{"compound": "Si2ON2", "space_group": "Cmc2_1", "system": "Na substituting for Si", "method": "HSE06", "remark": "this charge state isn't settled", "nearest-neighbor Na-O distance (charge state +3) [angstrom]": 2.18, "magnitude of the Na displacement from its lattice site for defect charge +3 [angstrom]": 2.48, "nearest-neighbor Na-O distance (charge state +1) [angstrom]": 2.11, "magnitude of the Na displacement from its lattice site for defect charge +1 [angstrom]": 3.00, "nearest-neighbor Na-O distance (charge state -1) [angstrom]": 2.05, "magnitude of the Na displacement from its lattice site for defect charge -1 [angstrom]": 2.02}
{"compound": "HfZrO4", "space_group": "Cmmm", "system": "Na substituting for Hf", "method": "r2SCAN", "nearest-neighbor Na-O distance (charge state -1) [angstrom]": 2.12, "magnitude of the Na displacement from its lattice site for defect charge -1 [angstrom]": 0.28, "nearest-neighbor Na-O distance (charge state -2) [angstrom]": 2.20, "magnitude of the Na displacement from its lattice site for defect charge -2 [angstrom]": 0.06}
{"compound": "monoclinic Ga2O3", "system": "Na substituting for Ga, at the 4i position with 6 O nearest neighbours at 1.99 Å on average", "method": "DD-RSH-CAM", "nearest-neighbor Na-O distance (charge state +4) [angstrom]": 2.09, "magnitude of the Na displacement from its lattice site for defect charge +4 [angstrom]": 0.17, "nearest-neighbor Na-O distance (charge state +3) [angstrom]": 2.15, "magnitude of the Na displacement from its lattice site for defect charge +3 [angstrom]": 0.87, "nearest-neighbor Na-O distance (charge state +2) [angstrom]": 2.13, "magnitude of the Na displacement from its lattice site for defect charge +2 [angstrom]": 0.45}
{"compound": "ZrO2", "space_group": "Pca2_1", "system": "Na interstitial", "method": "r2SCAN", "remark": "this charge state isn't settled", "nearest-neighbor Na-O distance (charge state -1) [angstrom]": 2.02}
{"compound": "anatase TiO2", "system": "Na substituting for Ti", "method": "DD-RSH-CAM", "remark": "this charge state isn't settled", "nearest-neighbor Na-O distance (charge state -3) [angstrom]": 2.12, "magnitude of the Na displacement from its lattice site for defect charge -3 [angstrom]": 0.00}
{"compound": "HfO2", "space_group": "Pca2_1", "system": "Na interstitial", "method": "r2SCAN", "nearest-neighbor Na-O distance (charge state +1) [angstrom]": 1.99}
{"compound": "ferroelectric LiTaO3", "space_group": "R3c", "system": "Na substituting for Ta", "method": "DD-RSH-CAM", "remark": "this charge state isn't settled", "nearest-neighbor Na-O distance (charge state -2) [angstrom]": 2.17, "magnitude of the Na displacement from its lattice site for defect charge -2 [angstrom]": 0.09, "nearest-neighbor Na-O distance (charge state -4) [angstrom]": 2.18, "magnitude of the Na displacement from its lattice site for defect charge -4 [angstrom]": 0.13}
{"compound": "alpha-quartz SiO2", "space_group": "P3221", "system": "Na on Si's site", "method": "HSE06", "nearest-neighbor Na-O distance (charge state -3) [angstrom]": 2.10, "magnitude of the Na displacement from its lattice site for defect charge -3 [angstrom]": 0.30}
{"compound": "yttrium aluminum garnet (Y3Al5O12)", "system": "Na substituting for Al, at the 16a Wyckoff position with 6 O nearest neighbours, average distance 1.92 Å", "method": "DD-RSH-CAM", "remark": "this charge state isn't settled", "nearest-neighbor Na-O distance (charge state +2) [angstrom]": 2.04, "magnitude of the Na displacement from its lattice site for defect charge +2 [angstrom]": 0.58, "nearest-neighbor Na-O distance (charge state 0) [angstrom]": 2.09, "magnitude of the Na displacement from its lattice site for defect charge 0 [angstrom]": 0.28, "nearest-neighbor Na-O distance (charge state -1) [angstrom]": 2.16, "magnitude of the Na displacement from its lattice site for defect charge -1 [angstrom]": 0.08}
{"compound": "B-Ta2O5", "system": "Na interstitial", "method": "HSE06", "nearest-neighbor Na-O distance (charge state +1) [angstrom]": 2.06, "nearest-neighbor Na-O distance (charge state 0) [angstrom]": 2.06}
{"compound": "MgAl2O4 spinel", "system": "Na substituting for Al", "method": "HSE06", "remark": "this charge state isn't settled", "nearest-neighbor Na-O distance (charge state +2) [angstrom]": 2.14, "magnitude of the Na displacement from its lattice site for defect charge +2 [angstrom]": 0.00, "nearest-neighbor Na-O distance (charge state -1) [angstrom]": 2.15, "magnitude of the Na displacement from its lattice site for defect charge -1 [angstrom]": 0.04, "nearest-neighbor Na-O distance (charge state -2) [angstrom]": 2.18, "magnitude of the Na displacement from its lattice site for defect charge -2 [angstrom]": 0.00}
{"compound": "Pb2ZrTiO6", "space_group": "R3m", "system": "Na substituting for Ti", "method": "r2SCAN", "remark": "this charge state isn't settled", "nearest-neighbor Na-O distance (charge state +1) [angstrom]": 2.15, "magnitude of the Na displacement from its lattice site for defect charge +1 [angstrom]": 0.12, "nearest-neighbor Na-O distance (charge state -3) [angstrom]": 2.15, "magnitude of the Na displacement from its lattice site for defect charge -3 [angstrom]": 0.07}
{"compound": "MgO", "space_group": "Fm-3m", "system": "Na on Mg's site", "method": "DD-RSH-CAM", "nearest-neighbor Na-O distance (charge state +1) [angstrom]": 2.04, "magnitude of the Na displacement from its lattice site for defect charge +1 [angstrom]": 0.33, "nearest-neighbor Na-O distance (charge state 0) [angstrom]": 2.14, "magnitude of the Na displacement from its lattice site for defect charge 0 [angstrom]": 0.08, "nearest-neighbor Na-O distance (charge state -1) [angstrom]": 2.22, "magnitude of the Na displacement from its lattice site for defect charge -1 [angstrom]": 0.00}
{"compound": "bixbyite In2O3", "space_group": "Ia-3", "system": "Na interstitial", "method": "HSE06", "nearest-neighbor Na-O distance (charge state +1) [angstrom]": 2.27}
{"compound": "tetragonal PbTiO3", "space_group": "P4mm", "system": "Na on Ti's site", "method": "r2SCAN", "nearest-neighbor Na-O distance (charge state -1) [angstrom]": 2.19, "magnitude of the Na displacement from its lattice site for defect charge -1 [angstrom]": 0.11, "nearest-neighbor Na-O distance (charge state -3) [angstrom]": 2.19, "magnitude of the Na displacement from its lattice site for defect charge -3 [angstrom]": 0.14}